We ran r²SCAN on MgMo3S4 (space group P-1) and found that its energy offset between the first and second valence bands is 0.07 eV.

When SrMoN3 (space group P1) is calculated with r²SCAN, the energy offset between the first and second valence bands is 0.54 eV.

When Bi(SeO3)Cl (space group Pnma) is calculated with r²SCAN, the energy offset between the first and second valence bands is 0.00 eV.

When AgGaOS (space group P21/c) is calculated with r²SCAN, the energy offset between the first and second valence bands is 0.00 eV.

When NaSrAuSe2 (space group P2/c) is calculated with r2SCAN+rVV10, the energy offset between the first and second valence bands is 0.20 eV.

We ran r2SCAN+rVV10 on Cs2ZnSe2 (space group Ibam) and found that its energy offset between the first and second valence bands is 0.01 eV.

When strontium dinitrate (Sr(NO3)2) (space group Fdd2) is calculated with r²SCAN, the energy offset between the first and second valence bands is 0.00 eV.

When KAlH2 (space group Cmcm) is calculated with r²SCAN, the energy offset between the first and second valence bands is 1.72 eV.

When hafnium vanadate (HfV2O7) (space group Pa-3) is calculated with r²SCAN, the energy offset between the first and second valence bands is 0.00 eV.

We ran r2SCAN+rVV10 on C13H16FNO (space group P21) and found that its energy offset between the first and second valence bands is 0.00 eV.

We ran r2SCAN+rVV10 on Ca3SnSe4 (space group Cmmm) and found that its energy offset between the first and second valence bands is 1.13 eV.

When ZrTe6Cl6 (space group Pbcm) is calculated with r2SCAN+rVV10, the energy offset between the first and second valence bands is 0.00 eV.

We ran r2SCAN+rVV10 on K2CaCdAs2 (space group P-4m2) and found that its energy offset between the first and second valence bands is 0.00 eV.

We ran r²SCAN on Sr2AlHO3 (space group I4mm) and found that its energy offset between the first and second valence bands is 1.02 eV.

When NaCaOF (space group P4/mmm) is calculated with r²SCAN, the energy offset between the first and second valence bands is 0.00 eV.

When KNaLa2Br8 (space group P2/m) is calculated with r2SCAN+rVV10, the energy offset between the first and second valence bands is 0.00 eV.

When Sr3La4O9 (space group R3) is calculated with r²SCAN, the energy offset between the first and second valence bands is 0.12 eV.

When Cs2PdI2Cl2 (space group Cmmm) is calculated with r2SCAN+rVV10, the energy offset between the first and second valence bands is 0.29 eV.

We ran r²SCAN on KH2AsO4 (space group I-42d) and found that its energy offset between the first and second valence bands is 0.00 eV.

When LaIn2AlSe6 (space group C2/c) is calculated with r2SCAN+rVV10, the energy offset between the first and second valence bands is 0.10 eV.

We ran r²SCAN on KZn(BH4)3 (space group R3) and found that its energy offset between the first and second valence bands is 0.00 eV.

When elemental phosphorus (P) (space group C2/m) is calculated with r2SCAN+rVV10, the energy offset between the first and second valence bands is 0.07 eV.

We ran r2SCAN+rVV10 on C4H6LiN3O6 (space group P-1) and found that its energy offset between the first and second valence bands is 0.00 eV.

We ran r2SCAN+rVV10 on Rb2TaSBr5 (space group I4mm) and found that its energy offset between the first and second valence bands is 0.00 eV.

When Na5OI2Br (space group Immm) is calculated with r2SCAN+rVV10, the energy offset between the first and second valence bands is 0.00 eV.

When C7H6N2 (space group P21) is calculated with r2SCAN+rVV10, the energy offset between the first and second valence bands is 0.00 eV.

We ran r²SCAN on NaBa2TcH6 (space group Fm-3m) and found that its energy offset between the first and second valence bands is 0.00 eV.

When C10H10OS (space group P-1) is calculated with r2SCAN+rVV10, the energy offset between the first and second valence bands is 0.00 eV.

When SrPtCl6 (space group R-3m) is calculated with r2SCAN+rVV10, the energy offset between the first and second valence bands is 0.00 eV.

We ran r2SCAN+rVV10 on K2MgI2Br2 (space group C2/m) and found that its energy offset between the first and second valence bands is 0.08 eV.

We ran r2SCAN+rVV10 on Ba3Sb2Se7 (space group C2/c) and found that its energy offset between the first and second valence bands is 0.00 eV.

We ran r²SCAN on NaCuHfSe3 (space group Pnma) and found that its energy offset between the first and second valence bands is 0.00 eV.